Calculated properties

r²SCAN run on Cu2YGe2 (I4/mmm) finished: magnetic moment per atom = 0.0 Bohr magnetons per atom
r²SCAN run on Ra3Y4O9 (R32) finished: ΔEf = -3.4 eV per atom
G0W0 from r2SCAN (with r2SCAN's spin-orbit coupling added) run on Sr3GeN3 (R-3) finished: calculated direct bandgap Eg,dir (G0W0 with SOC) = 1.25 eV, calculated difference between the direct and fundamental band gaps (G0W0+SOC) = 0.30 eV
r2SCAN+rVV10 run on LaY2Te4 (Cmcm), (131) surface finished: E_surf = 0.6 J/m2
r2SCAN+U run on Cu3Ra2O5 (Cmmm) (remark: with a line 88% as strong at 409 cm⁻¹) finished: position of the strongest IR band = 516 cm^-1
HSE06 run on stannite Cu2ZnGeS4 (I-42m) finished: κph at 300 K along the most thermally conductive direction, from the BTE at the HSE06 level = 8.34 W m-1 K-1, increase in lattice thermal conductivity on isotopic purification at 300 K (HSE06) = 1.03 %
HSE06 run on SnGa4O8 (C2/m) finished: calculated Eg^dir = 4.10 eV, density ρ = 5.81 g/cm3, energy above the convex hull of competing phases = 2 meV/atom
r²SCAN run on UCaSr2O6 (P2_1/c) finished: volume per atom = 15 Å³/atom